free-standing (001) slab of polar orthorhombic (Pca21) Hf0.5Zr0.5O2 with 8 cation layers, slab with 2 H2O taken up per side in a 26 Å² cell, c as the polar axis, Hf planes alternating with Zr planes, positive/negative faces defined as cut / r²SCAN+rVV10 (remark: not checked against measurements; the film left that phase as it relaxed, and what it became depends on the search) / average bond length of 3-fold coordinated O at the negative polar surface: 2.09 Å / mean Bader charge qB of oxygen with 3 cation neighbours at the negatively polarised face: -1.30 e / average cation–OH bond length for 2-fold coordinated OH on the negative polar surface: 2.19 Å / average QTAIM charge of OH with 2 cation neighbors at the surface with negative polarization charge: -0.70 e
amorphous Al2O3 with 7.2 OH per nm², etch step *Al + *OH + HF(g) + NH3(g) → *Al-F + H2O(g) + NH3(g) (HF turning OH into H2O, with NH3 as the proton's relay), 1.11 nm² cell / rev-vdW-DF2//r²SCAN+rVV10 (remark: not checked against measurements; one patch of a glass that a learned potential made; other bonds change too; the surface is metastable, as it has a lower form) / best-site net reaction energy including product desorption, relative to the separated reactants: -0.68 eV
bare Pd(111), etch step CF4(g) → CF3 (on 1 Pd) + F (on 3 Pd) (CF4 breaking its C-F bond), 1.05 nm² cell / transition-state theory on RPBE//r²SCAN+rVV10 (remark: not checked against measurements; its electronic state is in doubt) / log10 of the reaction rate per free site (s⁻¹) from the gas at 1 Torr and 25 °C: -40.8 / log10 of the reaction rate per free site (s⁻¹) from the gas at 1 Torr and 250 °C: -21.3 / log10 of the reaction rate per free site (s⁻¹) from the gas at 1 Torr and 600 °C: -10.6
Al_ad on Al-terminated OsAl(100) (CsCl type), most stable bulk-truncated termination / RPBE + transition-state theory with r²SCAN vibrations (remark: the same calculation in r2SCAN missed its lab check on pure metals' adatoms; uses lower magnetic states in which it wasn't relaxed) / log10[D_defect (cm²/s)] at T = 300 °C: -6.8 / log10 of the mass-transfer surface diffusivity δs·Ds in cm^3/s at 100 °C, stoichiometric composition: -31.5 / log10 of the mass-transfer surface diffusivity δs·Ds in cm^3/s at 300 °C, stoichiometric composition: -23.6 / log10 of the mass-transfer surface diffusivity δs·Ds in cm^3/s at 400 °C, stoichiometric composition: -21.4
HfC (Fm-3m), dissolved Cu, rich limits set by the pure elements or spontaneous vacancies, ignoring other compounds / PBEsol on r²SCAN geometries (remark: the same calculation in r2SCAN missed its lab check; this route is in doubt) / equilibrium activation energy for diffusion by the Hf vacancy mechanism, relative to its most stable site (Hf-rich limit): 14.58 eV / equilibrium Ea for Hf-vacancy-assisted diffusion from the ground-state site, C-rich: 10.92 eV
binding of C4H4O6²⁻ to [Mg(H2O)6]²⁺ yielding [Mg(C4H4O6)(H2O)5] + H2O in aqueous solution, ligand, in any protonation state: L-tartrate / PBE0-D3(BJ)/SMD//B3LYP-D4 with 12 explicit outer waters (remark: the same calculation in ωB97M-V/SMD missed its lab check; the method's mean absolute error on like measurements is 2.2 log units) / log10 of the complex formation constant at 25 °C: 5.8
layered hexagonal AlN (layers constrained to be planar) doped with 6.25% Zn on the cation sublattice and charge-compensated by 2.08% vacancies on the N sublattice, no applied stress, one SQS realization with cell contents Al45Zn3N47 / r²SCAN+rVV10 / average QTAIM atomic charge of Al: 2.52 e / average QTAIM atomic charge of Zn: 1.12 e / average QTAIM atomic charge of N: -2.49 e
N(CH3)2 on the Al/Rh-terminated (110) surface of RhAl / rev-vdW-DF2 / net QTAIM charge on the adsorbate: -0.62 e / adsorbate-induced work function change, one adsorbate per 1.01 nm²: -0.64 eV / harmonic ν_max of the adsorbate: 2964 cm⁻¹